{"compound": "amorphous InGaZnO4 of low density (5.53 g/cm³)", "system": "O atom (bonded to 2 Ga and 1 Zn; 2.77 Å from the defect) at interstitial H (charge -1; as a hydroxyl; nearest metals Zn at 2.5 Å, Ga at 2.6 Å, In at 2.7 Å, Zn at 2.8 Å and Ga at 3.0 Å)", "method": "HSE06 on r2SCAN geometries", "remark": "such values missed their lab check; a learned potential made the glass; the structure isn't a minimum in HSE06; metals trap two of the electrons, and in HSE06 such forms are almost never as stable as charge +1; includes a lasting rearrangement of the glass", "NQCC C_Q for ¹⁷O [MHz]": 5.21}
{"compound": "amorphous oxide with a metal composition of In:Ga:Zn = 4:2:3", "system": "O atom (bonded to 2 In and 1 Ga; 2.54 Å from the defect) at an O vacancy holding one H (charge -1; as H on metal; the missing O was bonded to 1 In, 1 Ga and 1 Zn; nearest metals Ga at 1.4 Å, In at 1.8 Å, Zn at 2.2 Å, In at 3.2 Å and Zn at 3.3 Å)", "method": "LAK on r2SCAN geometries", "remark": "such values missed their lab check; a learned potential made the glass; it may ionize in a larger cell; metals trap two of the electrons, and in HSE06 such forms are almost never as stable as charge +1", "NQCC C_Q for ¹⁷O [MHz]": 5.59}
{"compound": "amorphous In-Ga-Zn oxide (In:Ga:Zn = 3:1:1)", "system": "O atom (bonded to 2 In and 2 Zn; 2.86 Å from the defect) at an O vacancy holding one H (charge +1; as H on metal; the missing O was bonded to 3 In; nearest metals In at 2.0 Å, In at 2.1 Å, In at 2.2 Å, In at 3.2 Å and Ga at 3.6 Å)", "method": "HSE06 on r2SCAN geometries", "remark": "such values missed their lab check; a learned potential made the glass", "NQCC C_Q for ¹⁷O [MHz]": -3.72}
{"compound": "amorphous gallium-zinc oxide (1:5 Ga:Zn)", "system": "O atom (bonded to 1 Ga and 2 Zn; 2.90 Å from the defect) (the lower in coupling of 2 such) at an O vacancy holding one H (charge -1; as H on metal; the missing O was bonded to 1 Ga and 2 Zn; nearest metals Zn at 1.8 Å, Zn at 2.1 Å, Zn at 2.7 Å, Zn at 2.7 Å and Ga at 2.9 Å)", "method": "r²SCAN", "remark": "such values missed their lab check; a learned potential made the glass; metals trap two of the electrons, and in HSE06 such forms are almost never as stable as charge +1", "NQCC C_Q for ¹⁷O [MHz]": 3.91, "electric-field-gradient (EFG) asymmetry η": 0.85}
{"compound": "amorphous oxide with a metal composition of In:Ga:Zn = 4:1:1", "system": "O atom (bonded to 3 In and 1 Zn; 3.63 Å from the defect) at interstitial H (charge -1; as a hydroxyl; nearest metals In at 2.3 Å, Zn at 2.4 Å, In at 2.5 Å, Zn at 2.5 Å and In at 2.7 Å)", "method": "r²SCAN", "remark": "such values missed their lab check; a learned potential made the glass; it may ionize in a larger cell; metals trap two of the electrons, and in HSE06 such forms are almost never as stable as charge +1", "NQCC C_Q for ¹⁷O [MHz]": 3.15, "electric-field-gradient (EFG) asymmetry η": 0.16}
{"compound": "amorphous In-Ga-Zn oxide (In:Ga:Zn = 2:1:1)", "system": "O atom (bonded to 1 In, 1 Ga and 2 Zn; 3.51 Å from the defect) at interstitial H (charge +1; as a hydroxyl; nearest metals Zn at 2.4 Å, In at 2.6 Å, Zn at 2.6 Å, Ga at 2.7 Å and In at 2.8 Å)", "method": "HSE06 on r2SCAN geometries", "remark": "such values missed their lab check; a learned potential made the glass; includes a lasting rearrangement of the glass", "NQCC C_Q for ¹⁷O [MHz]": 4.74}
{"compound": "amorphous oxide with a metal composition of In:Ga:Zn = 1:1:2", "system": "O atom (bonded to 1 In, 1 Ga and 2 Zn; 3.55 Å from the defect) at interstitial H (charge -1; as a hydroxyl; nearest metals Zn at 2.3 Å, Zn at 2.5 Å, Zn at 2.6 Å, In at 2.9 Å and Zn at 2.9 Å)", "method": "r²SCAN", "remark": "such values missed their lab check; a learned potential made the glass; it may ionize in a larger cell; metals trap two of the electrons, and in HSE06 such forms are almost never as stable as charge +1; includes a lasting rearrangement of the glass; the sign means little, as η is near 1", "NQCC C_Q for ¹⁷O [MHz]": 2.20, "electric-field-gradient (EFG) asymmetry η": 1}